DFT results

LDA predicts that monoclinic CsK$_{2}$TlCl$_{4}$ (cesium potassium thallium chloride) in P2/m, #10 (+2.4% (001) biaxial strain, out-of-plane dimension fixed) has a strain energy E$_{s}$ of 4.661 meV per atom and a mean in-plane stress (negative in compression) of 1.061 GPa.
WC gives Mn2FeGa in P4/mmm (remark: doubtful: it includes the strain energy of another functional's geometry) an enthalpy of formation of -0.03 eV/atom.
evGW0@r²SCAN predicts that monoclinic Sn$_{2}$Pb$_{2}$S$_{2}$TeSe in Pm, #6 (uniaxial strain ε = -1.2% along [100]) has a theoretical energy band gap of 1.12 eV.
TASK predicts that trigonal Sc$_{2}$AlN$_{3}$ (scandium aluminum nitride) in P-3m1, #164 has a theoretical energy band gap of 1.16 eV.
r2SCAN predicts that cubic intermetallic Ti$_{2}$MoAl in Fm-3m, #225 has an electronic DOS in a window of about ±0.2 eV centered on the Fermi energy of 0.658 states/eV per atom, a mean magnitude of the group velocity on the Fermi surface of 3.312 10⁵ m/s, a Drude ħω_p (rms average over x, y and z) of 3.553 eV and a directionally averaged resistivity–mean free path product of 12.72 10⁻¹⁶ Ω m².
LDA predicts that monoclinic CdHg$_{2}$MnS$_{4}$ (cadmium mercury manganese sulfide) in Cm, #8 (remark: not the ground state) has a cell volume per atom of 23.3 A^3/atom.
r2SCAN gives AlBP2 in R3m (at 4 GPa) a lowest optical phonon frequency at Γ (imaginary shown as negative) of 140.7 cm-1, a Tr(κ$_{L}$)/3 at 300 K of 77.67 W m-1 K-1, a lattice contribution to the thermal conductivity normal to the c axis at 300 K of 77.76 W m-1 K-1, a κ$_{L}$ along the c axis at 300 K of 77.49 W m-1 K-1 and a κ$_{l}$,avg (300 K, no isotope scattering) of 78.98 W m-1 K-1.
PBEsol gives cubic intermetallic MoNiAl$_{2}$ in Fm-3m, #225 (biaxially strained by +1% in the (001) plane) a cell volume per atom of 13.4 A^3/atom.
HSE06 predicts that monoclinic MgAs$_{2}$O$_{6}$ in C2/m, #12 has a theoretical energy band gap of 4.62 eV.
mBEEF gives hexagonal Ba$_{2}$Zn$_{2}$SiGe in P-6m2, #187 a cell volume per atom of 27.4 A^3/atom.
r2SCAN predicts that Cu2SiSe3 in Cmc21 has an enthalpy of formation of -0.35 eV/atom.
r2SCAN predicts that hexagonal Co$_{6}$ZnGaSi$_{4}$ (cobalt zinc gallium silicide) in P6/mmm, #191 has an electronic DOS in a window of about ±0.4 eV centered on the Fermi energy of 0.570 states/eV per atom, a spin polarization near the Fermi level of -50.78 % and a maximum spin magnetic moment on a single atom of 0.724 μ_B.
N12 gives monoclinic CsK$_{2}$In$_{2}$I$_{5}$ (cesium potassium indium iodide) in C2/m, #12 a cell volume per atom of 46.7 A^3/atom.
PET-OMat-S (machine-learned potential) predicts that orthorhombic PbSn$_{3}$Se$_{2}$S$_{2}$ in Cmmm, #65 has an incompressibility of 47 GPa.
r²SCAN+rVV10 predicts that BaSrZr2O6 in P-6m2 has an electron effective mass of 0.62 m_0.
PBEsol predicts that Cs2InGaH4 in Amm2 has a cell volume per atom of 23.5 A^3/atom.
HSE06 predicts that cubic aluminum phosphide (under uniaxial strain of +3.6% in the [111] direction, other dimensions fixed) has a theoretical lowest direct band-gap energy E$_{dir}$ of 3.639 eV. When unstrained AlP (F-43m) is measured, the smallest direct gap is 3.62 eV.
HSE06 predicts that tetragonal intermetallic TaNi in P4/mmm, #123 has a lowest optical phonon frequency at Γ (imaginary shown as negative) of 169.4 cm-1.
r²SCAN+D3(BJ) gives monoclinic SrBi$_{2}$O$_{4}$ (strontium bismuth oxide) in C2/m, #12 (biaxially strained by +0.75% in the (100) plane) a cell volume per atom of 18.1 A^3/atom.
PBEsol gives cubic intermetallic ZrIrCoAl in F-43m, #216 a theoretical energy band gap of 0.00 eV.
PBEsol predicts that BaSb2Al2O7 in R32 has a total (electronic + ionic) dielectric constant of 9.3.
vdW-DF gives tetragonal intermetallic LaY$_{2}$In in P4/mmm, #123 an electronic DOS in a window of about ±0.2 eV centered on the Fermi energy of 1.102 states/eV per atom and a mean magnitude of the group velocity on the Fermi surface of 2.714 10⁵ m/s.
HSE06 gives monoclinic Cd$_{2}$Sb$_{2}$O$_{7}$ (cadmium pyroantimonate) in C2/m, #12 a cell volume per atom of 15.7 A^3/atom.
PBEsol gives SrMg2TeO6 in R-3 (at 10 GPa) a cell volume per atom of 11.9 A^3/atom.
MACE-MPA-0 (machine-learned potential) gives cubic intermetallic MnWV$_{4}$ in F-43m, #216 a lowest optical phonon frequency at Γ (imaginary shown as negative) of 113.1 cm-1.
r2SCAN predicts that triclinic AgPbF$_{6}$ (silver lead fluoride) in P-1, #2 (same cell size and shape as AgSnF$_{6}$) has a lowest optical phonon frequency at Γ (imaginary shown as negative) of 82.47 cm-1.
r²SCANh predicts that tetragonal Sr$_{2}$MgBN$_{3}$ in P4/mmm, #123 has a theoretical lowest direct band-gap energy E$_{dir}$ of 1.787 eV.
PBEsol gives C54 titanium disilicide a lowest optical phonon frequency at Γ (imaginary shown as negative) of 188.9 cm-1.
HSE06 gives tetragonal intermetallic Hf$_{2}$Mo in I4/mmm, #139 (same cell size and shape as Nb$_{2}$Mo) an electronic DOS in a window of about ±0.2 eV centered on the Fermi energy of 1.007 states/eV per atom and a mean magnitude of the group velocity on the Fermi surface of 4.383 10⁵ m/s.
evGW0@PBEsol predicts that trigonal ScAl$_{3}$N$_{4}$ (scandium aluminum nitride) in P3m1, #156 has a theoretical lowest direct band-gap energy E$_{dir}$ of 4.702 eV.
PBEsol gives trigonal Sr$_{3}$Ag$_{2}$Sn$_{2}$P$_{4}$ (strontium silver tin phosphide) in P-3m1, #164 a cell volume per atom of 23.7 A^3/atom.
LDA gives rhombohedral Cd$_{2}$Hg$_{2}$ZnSe$_{5}$ (cadmium mercury zinc selenide) in R3m, #160 (biaxially strained by +1.2% in the (10-10) plane) a cell volume per atom of 27.0 A^3/atom.